Simulation summary

With DFT-r2SCAN, we obtain for CrAsS (P213) an energy above hull of 70 meV/atom, a cohesive energy of 3.71 eV/atom and a density of 5.01 g/cm³.

With r²SCAN+rVV10, we obtain for Si2PoSe3 (Cm, no. 8) a distance to the next valence band of 0.68 eV.

With DFT-r2SCAN, we obtain for CaBa2 (R-3m, no. 166) a nearest neighbours (Ba–Ca) of 4.20 Å.

Calculations on Ba3Au2As4 (C2/m) with r²SCAN+rVV10 yield a states at the Fermi level of 0.089 per eV per atom.